Calculated properties

beta-Si₃N₄, Auᵢ defect by r2SCAN with HSE06 band edges (remark: a lower state may be missing) => upper limit of the stable charge-state range 1 e, lowest stable charge state -1 e
ZrSiO4 (I41/amd), Gd on Si's site by r2SCAN with HSE06 band edges (remark: the carriers may be the host's own; a charge may not be stable; a further charge may be stable; this method missed its lab check) => upper limit of the stable charge-state range 3 e
rutile SnO2 (P42/mnm), Cu on Sn's site by HSE06 (remark: this method missed its lab check) => upper limit of the stable charge-state range 1 e, lowest stable charge state -2 e
zinc-blende GaP (F4̄3m), Nᵢ defect by DD-RSH-CAM (remark: a lower state may be missing; this method missed its lab check) => upper limit of the stable charge-state range 1 e, lowest stable charge state -1 e
C40 MoSi₂, Taᵢ defect by HSE06 (remark: a lower state may be missing; the guest may have taken a host atom's site; a further charge may be stable; this method missed its lab check) => upper limit of the stable charge-state range 1 e, lowest stable charge state -1 e
ferroelectric orthorhombic HfO₂, Cu_Hf defect by r2SCAN with HSE06 band edges (remark: a further charge may be stable; the carriers may be the host's own; a charge may not be stable; this method missed its lab check) => upper limit of the stable charge-state range 4 e
3R-MoS₂, Y_Mo defect by HSE06 (remark: not checked against measurements) => upper limit of the stable charge-state range 0.00 e
HfZrO4 (P-1), Al on Zr's site, an ordered alloy by DD-RSH-CAM (remark: this method missed its lab check) => upper limit of the stable charge-state range 1 e, lowest stable charge state -1 e
In₃AlAs₄ (P4̄3m), Wᵢ defect, alloy with ordered site occupancies by DD-RSH-CAM (remark: a lower state may be missing; this method missed its lab check) => upper limit of the stable charge-state range 3 e, lowest stable charge state 0.00 e
2H-WSe₂, Cd_W defect by HSE06 => upper limit of the stable charge-state range 0.00 e, lowest stable charge state -2 e
zinc-blende GeSi, Zn_Ge defect by HSE06 (remark: a further charge may be stable) => upper limit of the stable charge-state range 0.00 e, lowest stable charge state -2 e
hexagonal CdS, B_Cd defect by r2SCAN+rVV10 with HSE06 band edges (remark: this method missed its lab check) => upper limit of the stable charge-state range 1 e, lowest stable charge state 0.00 e
bixbyite In₂O₃, Mgᵢ defect by DD-RSH-CAM (remark: a further charge may be stable; a lower state may be missing; this method missed its lab check) => upper limit of the stable charge-state range 2 e, lowest stable charge state 0.00 e
GeAsSe (Pnna), Oᵢ defect by HSE06 (remark: a lower state may be missing; a further charge may be stable; a charge may not be stable; this method missed its lab check) => upper limit of the stable charge-state range 0.00 e, lowest stable charge state -2 e
zinc-blende GaSb, Moᵢ defect by HSE06 (remark: a lower state may be missing; a charge may not be stable; this method missed its lab check) => upper limit of the stable charge-state range 2 e
zinc-blende InP (F-43m), Be on In's site by DD-RSH-CAM (remark: this method missed its lab check) => upper limit of the stable charge-state range 0.00 e, lowest stable charge state -1 e